Calculated properties

[GGA-PBE] Zn3STe2 in I-4m2: effective mass of electrons = 0.10 m₀
[PBEsol+D3] zincblende ZnS, under 12 GPa (remark: doubtful): effective mass of electrons = 0.19 m₀; vs lab value: ZnS (cubic, F-43m) at ambient pressure: electron mass 0.34 m_e